Al1 In1 N4 Sc2 (No. 156), neutral vacancy on the N sublattice (VN) (next to 1 Al and 3 Sc), supercell of 32 atoms by DFT-PBEsol → mean outward relaxation of the nearest neighbours around the defect -0.029 Å, largest displacement magnitude among host-lattice atoms 0.059 Å
C1 Ge3 Si4 (No. 215) by PET-OMat-S (machine-learned potential) → SiC–SiGe mixing energy (F-43m endmembers as reference) 251.9 meV/atom
Pd1 Sc1 Zn1 (No. 63) by PET-MAD-S 1.6 (machine-learned potential) → heat of formation -0.8 eV/atom
S4 Sn1 Ti1, thin (110)-oriented layer, ≈8-Å-thick layer with the outermost S substituted by Se, indices in the ordered crystal's lattice basis by DFT-r2SCAN → electron affinity χ 5.5 eV